Simulation summary

## RaS2 (space group C2/c), -1.6% biaxial strain in the (001) plane
HSE06 results
longest distance from S to its first shell of neighbours: 2.105 Å
strain normal to the (001) plane: 1.500 %

## cubic PtMoTi₂ (space group #225), fixed Hf₂MoPt cell
TM results
density of states within about 0.2 eV of the Fermi level: 0.460 states/eV per atom
mean Fermi velocity: 2.922 10⁵ m/s

## Zr3N4 (space group Fd-3m)
HSE06 results
theoretical smallest direct gap: 1.778 eV
measured: Zr3N4 (cubic Th3P4 type, I-43d): band gap = 1.6 eV (direct; spectroscopy combined with theory, soft X-ray spectroscopy)

## Pb2MgS3 (space group P-3m1)
PET-OMat-S (machine-learned potential) results
volume: 23.9 Å³/atom

## orthorhombic CaMgO₂ (space group #59)
PBEsol results
volume: 11.5 Å³/atom

## triclinic Ga₂ZnSTe₂Se (space group #1), (100) in-plane biaxial strain of -0.8%
rev-vdW-DF2 results
volume: 26.9 Å³/atom

## rhombohedral W₄Ta (space group #166), +2% equibiaxial strain in (11-20), other strain components zero
LDA results
density of states within about 0.2 eV of the Fermi level: 0.405 states/eV per atom

## tetragonal ZnRu₂Zr (space group #123)
r²SCAN results
remark: without LO-TO splitting
top optical phonon: 235 cm-1